First-principles data

Within DFT (PBEsol), the (001) surface of SrRh2As2 (P21/c) (16.7 Å film) is found to have a γ_surf of 1.0 J/m². The (110) surface of Be2SeTe (I-42d) (7.6 Å thin film) was studied in HSE03 (remark: doubtful: it includes the strain energy of another functional's geometry), where its γ_surf equals 0.5 J/m². The (010) surface of Sc7Ge2Te2 (Imm2) (13.7 Å thin film) was studied in optB88-vdW (remark: doubtful: it includes the strain energy of another functional's geometry), where its γ_surf equals 1.5 J/m². Within HSE06 hybrid DFT, the (11-20) surface of LaNiO6I (P312) (7.8 Å film) is found to have a γ_surf of 1.6 J/m². The (110) surface of Sr2Pb (Pnma) (9.1 Å thin film) was studied in vdW-DF3-opt2 (remark: doubtful: it includes the strain energy of another functional's geometry), where its γ_surf equals 0.7 J/m². The (110) surface of Ag3CuAl3 (I4mm) (10.5 Å thin film) was studied in HSE06 hybrid DFT (remark: doubtful: it includes the strain energy of another functional's geometry), where its γ_surf equals 0.9 J/m². The (110) surface of MgHfNiZn (F-43m) (11.1 Å film) was studied in HSE06 hybrid DFT (remark: doubtful: it includes the strain energy of another functional's geometry), where its γ_surf equals 1.5 J/m². Within r2SCAN meta-GGA, the (110) surface of BaIrIn2 (Cmcm) (4.1 Å thin film) is found to have a γ_surf of 0.8 J/m². Within PET-OMat-S (machine-learned potential), the (101) surface of PtIn4 (P4/nbm) (4.3 Å thin film) is found to have a γ_surf of 0.5 J/m². The (100) surface of Zr2ZnAl (I4/mmm) (8.6 Å film) was studied in PET-OMat-S (machine-learned potential), where its γ_surf equals 1.4 J/m². Within HSE06 hybrid DFT, the (100) surface of Au5Ga2Ge2 (C2/m) (10.7 Å thin film) (remark: doubtful: it includes the strain energy of another functional's geometry) is found to have a γ_surf of 0.6 J/m². Within r2SCAN meta-GGA, the (100) surface of CoAlGe (P4/nmm) (5.8 Å thin film) is found to have a γ_surf of 1.6 J/m². The (100) surface of Ag4Al5 (P-1) (16.1 Å thin film) was studied in DFT (PBEsol), where its γ_surf equals 1.1 J/m². Within HISS, the (100) surface of Pt4Cu3 (I4/mmm) (5.4 Å thin film) (remark: doubtful: it includes the strain energy of another functional's geometry) is found to have a γ_surf of 1.8 J/m². The (11-20) surface of Au3Cu (R-3m) (7.1 Å thin film) was studied in EAM (force field), where its γ_surf equals 1.2 J/m². Within PET-MAD-S 1.6 (machine-learned potential), the (100) surface of Sc2Ni2In (P4/mbm) (10.6 Å thin film) is found to have a γ_surf of 1.6 J/m². Within r2SCAN meta-GGA, the (100) surface of Ni3Cu (Imm2) (6.1 Å thin film) is found to have a γ_surf of 2.3 J/m². Within DFT (PBEsol), the (100) surface of YCu2Zn (Pnma) (6.8 Å thin film) is found to have a γ_surf of 1.5 J/m². Within DFT (PBEsol), the (001) surface of Au5Ag2In3 (C2/c) (7.7 Å thin film) is found to have a γ_surf of 0.9 J/m². Within r2SCAN meta-GGA, the (11-20) surface of Au2SnBi (P-6m2) (6.7 Å thin film) is found to have a γ_surf of 0.6 J/m². The (100) surface of Li4OBr2 (I4/mmm) (3.9 Å film) was studied in DFT (PBEsol), where its γ_surf equals 0.4 J/m². The (11-20) surface of LaRu (P6_3/mmc) (9.7 Å thin film) was studied in HISS (remark: doubtful: it includes the strain energy of another functional's geometry), where its γ_surf equals 1.2 J/m². Within DFT-LDA, the (010) surface of GaAl2Sb3 (Cc) (6.5 Å thin film) (remark: doubtful: it includes the strain energy of another functional's geometry) is found to have a γ_surf of 0.7 J/m². Within HSE06 hybrid DFT, the (010) surface of TaRuSi (Pnma) (7.7 Å thin film) (remark: doubtful: it includes the strain energy of another functional's geometry) is found to have a γ_surf of 3.2 J/m². Within BEEF-vdW, the (001) surface of Ti3V2N4 (C2/m) (12.4 Å thin film) (remark: doubtful: it includes the strain energy of another functional's geometry) is found to have a γ_surf of 2.5 J/m². The (11-20) surface of KZrTe2 (R3m) (6.1 Å thin film) was studied in MACE-MPA-0 (machine-learned potential), where its γ_surf equals 0.3 J/m². Within EAM (force field), the (100) surface of Au8Al (C2/m) (4.4 Å thin film) is found to have a γ_surf of 1.2 J/m². Within r2SCAN meta-GGA, the (001) surface of TaRu2 (I41/amd) (6.0 Å film) is found to have a γ_surf of 2.9 J/m². Within MACE-MPA-0 (machine-learned potential), the (100) surface of ZrTiO4 (P-42_1m) (4.7 Å thin film) is found to have a γ_surf of 0.7 J/m². The (110) surface of La2AgCu (Pmc21) (3.7 Å film) was studied in r2SCAN meta-GGA, where its γ_surf equals 1.1 J/m². The (010) surface of Na2PtS2 (Immm) (9.9 Å thin film) was studied in DFT-LDA (remark: doubtful: it includes the strain energy of another functional's geometry), where its γ_surf equals 0.6 J/m². The (11-20) surface of ScIn3GaN5 (R3m) (6.9 Å thin film) was studied in r2SCAN meta-GGA, where its γ_surf equals 1.5 J/m².